Simulation summary

## ordered Cs0.5Na0.5F in #63
r2SCAN meta-GGA results
bulk modulus: 29 GPa

## GeB4O8 in #15
r2SCAN+rVV10 results
bulk modulus: 44 GPa

## DyPtIn in #189
DFT (PBE) results
bulk modulus: 101 GPa

## PdBe2 in Pnma
r2SCAN meta-GGA results
bulk modulus: 158 GPa

## TbZn2 in #74
DFT (PBE) results
bulk modulus: 64 GPa

## LaB8 in R-3m
DFT (PBE) results
bulk modulus: 209 GPa

## LiBe2BO4 in #121
r2SCAN meta-GGA results
bulk modulus: 206 GPa

## ZrNb2Si6 in #21
DFT (PBE) results
bulk modulus: 159 GPa

## antimony arsenide in #160
r2SCAN meta-GGA results
bulk modulus: 37 GPa

## ScFeSi in #62
r2SCAN meta-GGA results
bulk modulus: 113 GPa

## MgPdPtAg in F-43m
r2SCAN meta-GGA results
bulk modulus: 138 GPa

## CrHfS2 in Cmcm
r2SCAN meta-GGA results
bulk modulus: 103 GPa